Iodoethane adsorbed on methylated amorphous SiO2 as a model for SiOCH, with 2.8 Si–CH3 nm⁻² and 1.4 OH nm⁻² (lateral cell area: 1.45 nm²) was studied in transition-state theory on rev-vdW-DF2//r2SCAN+rVV10 (remark: not checked against measurements; one patch of a glass that a learned potential made; the slab may have a lower form), where its Arrhenius activation energy of molecular desorption at 250 °C equals 0.41 eV, its log10 of the molecular desorption rate constant in s⁻¹ at 150 °C equals 11.6 and its log10 of the molecular desorption rate constant in s⁻¹ at 250 °C equals 12.5.